Simulation summary

We ran HISS on orthorhombic Be4SO3 (space group Amm2, No. 38) (+2% equibiaxial strain in (001)) and found that its calculated band gap is 5.05 eV. We ran mBJ on trigonal SrCa2S3 (space group P-3m1, No. 164) and found that its calculated band gap is 3.48 eV. When rhombohedral KN3 (potassium azide) (space group R-3m, No. 166) is calculated with mBJ, the calculated band gap is 5.88 eV. We ran B3LYP on trigonal CdHgZn2Se4 (space group P3m1, No. 156) (cell parameters taken from CdHgZn2S4) and found that its calculated band gap is 1.69 eV. We ran r2SCAN+SOC on trigonal CsRbTeF6 (space group P3, No. 143) ((0001)-plane biaxial strain: +1%, cell clamped out of plane) and found that its calculated band gap is 5.10 eV. We ran HISS on rhombohedral Y2Sc2InN5 (space group R3m, No. 160) and found that its calculated band gap is 2.09 eV. We ran DFT-r2SCAN on rhombohedral CuGePSe (space group R3m, No. 160) (cell parameters taken from CuGePS) and found that its calculated band gap is 0.00 eV. We ran DFT-HSE06 on orthorhombic Al2SeS (space group Pmn2_1, No. 31) and found that its calculated band gap is 2.46 eV. When wurtzite gallium nitride (+4.5% shear, axes [11-20] and [1-100]) is calculated with DFT-HSE06, the calculated band gap is 3.05 eV. Experiment gives unstrained GaN (wurtzite, P63mc) a band gap of 3.4 eV (at Γ). We ran DFT-PBEsol on tetragonal ZrZnAg (space group I4mm, No. 107) and found that its calculated band gap is 0.00 eV. We ran DFT (LDA) on monoclinic MgCd3S4 (space group C2/m, No. 12) (cell parameters taken from MgCd3Se4) and found that its calculated band gap is 0.66 eV. We ran DFT-r2SCAN on tetragonal MgHfCu2 (space group P4/mmm, No. 123) and found that its calculated band gap is 0.00 eV. When rhombohedral La2Sn2Te (space group R-3m, No. 166) is calculated with HSEsol+SOC, the calculated band gap is 0.00 eV. When cubic Nb3CrC4 (space group Pm-3m, No. 221) is calculated with DFT-HSE06, the calculated band gap is 0.00 eV. We ran evGW0@r2SCAN on 2H beta-gallium selenide and found that its calculated band gap is 2.15 eV. As measured, GaSe (P63/mmc) has a band gap of 2.09 eV (hexagonal). We ran evGW0@r2SCAN on rhombohedral SrSnTe2 (space group R-3m, No. 166) and found that its calculated band gap is 1.77 eV.